DFT results

r²SCAN predicts that Co4Fe [#87] has an iron site moment of 2.99 Bohr magnetons and a cobalt site moment of 2.03 Bohr magnetons. r²SCAN gives Pt3Rh [#221] a rhodium site moment of 0.84 Bohr magnetons and a platinum site moment of 0.43 Bohr magnetons.